Simulation summary

Formula	Symmetry	System	Functional	Remark	Result
Si(110), with one H on each top Si atom	-	band of the rock of CH3 bonded to Si (mixed with the antisymmetric Si-C stretch of CH3 bonded to Si; the 2nd highest in wavenumber of 3 such; 2 modes per cell) at the reacting site after the step Si-H* + SiMe3(NMe2) → Si-SiMe3* + HNMe2, 1.3 nm² cell	r2SCAN+rVV10	the product may have lower forms	harmonic wavenumber (intensity-weighted mean) 749 cm-1
α-quartz silicon(IV) oxide	P3_221, trigonal	F(O)–C(Si) center, charge 0, C1 symmetry, local vibrational mode: the 3rd highest of 4, in a phonon gap	PBEsol at r2SCAN's lattice	its lab check passed, but had no case like this; may lie within the host's longitudinal optical band	harmonic wavenumber 890 cm-1
hydroxylated monoclinic HfO2(-111), with 2.3 terminal OH and 2.3 bridging OH per nm²	-	band of the bend of OH bonded to two Hf (the higher in wavenumber of 2 such; 2 modes per cell) at the reacting site before the step O-H* + SiMe3(NMe2) → O-SiMe3* + HNMe2, 1.3 nm² cell	rev-vdW-DF2	such values missed their lab check in r2SCAN+rVV10	harmonic wavenumber (intensity-weighted mean) 1075 cm-1
(0001)-oriented α-Al2O3 with a hydroxylated surface (15.3 bridging OH sites/nm²)	-	band of the Al-O stretch of OH bonded to two Al (mixed with the bend of OH bonded to two Al; motion of the slab's own bonds; the higher in wavenumber of 2 such; one mode per cell) at the reacting site after the step O-H* + MoOCl4 → O-MoOCl3* + HCl, slab model with a cell area of 1.4 nm²	r2SCAN+rVV10	such values missed their lab check in r2SCAN+rVV10; the product may have lower forms; less sure, as it couples to atoms that were held	harmonic wavenumber 723 cm-1
β-Si3N4(0001) with surface densities of 6.0 nm⁻² for NH2 and 6.0 nm⁻² for NH	-	band of the C-C stretch of CH bonded to two C and Hf (mixed with the bend of CH bonded to two C and Hf; the 2nd highest in wavenumber of 3 such; 6 modes per cell) at the reacting site after the step N-H* + Hf(MeCp)2Me(OMe) → N-Hf(MeCp)2(OMe)* + CH4, slab model with a cell area of 1.5 nm²	rev-vdW-DF2	such values missed their lab check in r2SCAN+rVV10; the product may have lower forms	harmonic wavenumber (intensity-weighted mean) 1376 cm-1